First-principles data

| Crystal | Space group | Theory | Volume [Å^3/atom] |
|---|---|---|---|
| Li4Pt2AgAl | R-3m | MACE-MPA-0 (machine-learned potential) | 13.8 |